First-principles data

- LiTiCoGe (F-43m): r²SCAN theoretical bandgap energy 1.41 eV
- GeTeSe (Pna21): HSE theoretical bandgap energy 1.40 eV
- Ca6Mg2As2Te5 (R-3m): HSE theoretical bandgap energy 2.08 eV
- RbCuS4 (C2/c): HSE theoretical bandgap energy 2.22 eV
- Ag8NbP7N16 (P-4): DD-r2SCANH with spin-orbit coupling theoretical bandgap energy 3.19 eV
- SiAsS (Pnna), start: r²SCAN: GW (G₀W₀@r2SCAN) theoretical bandgap energy 3.43 eV
- Sr15Cu32MgO32 (P-4m2): B3LYP theoretical bandgap energy 3.54 eV
- LiMgGaO3 (Cmc21): DD-r2SCANH with spin-orbit coupling theoretical bandgap energy 6.40 eV